HSE06 hybrid DFT gives a 2D sheet of HfZrTiSe6 (+0.75% biaxial strain in its plane) a theoretical E_gap of 0.8 eV.
DFT (PBEsol) predicts that Y2ScAlO6 in R-3, #148 (on the lattice of La2ScAlO6) has an average nearest-neighbor distance of 2.023 Å and an average nearest-neighbor distance at the 3-coordinate Y site of 2.246 Å.